With PBEsol, we obtain for GeO4Sn (space group I4_1/amd) a computed smallest direct gap of 1.247 eV.

With rVV10, we obtain for a 2D form of C3NH5Cl (remark: doubtful) a hole mass (harmonic mean over directions) of 2.832 m_e.

With PBEsol, we obtain for GaPW (space group C2) (ε_biax = +1.5% in the (001) plane) (remark: doubtful: it relaxed to a cell whose proportions differ from the given one's by over 8%) a volume of 14.2 Å³/atom.

With PET-OMAD-S (machine-learned potential), we obtain for CoGe8IrPd2 (space group C2) a volume of 16.0 Å³/atom.